## CrB4 [Pnnm]
DFT (r2SCAN) results
thermal pressure at 300 K (a): 4.3 MPa/K
thermal pressure at 300 K (b): 4.0 MPa/K
thermal pressure at 300 K (c): 3.8 MPa/K

## AlB2-type MgB2 [P6/mmm]
DFT (r2SCAN) results
thermal pressure at 300 K (a): 3.6 MPa/K
thermal pressure at 300 K (b): 3.6 MPa/K
thermal pressure at 300 K (c): 4.0 MPa/K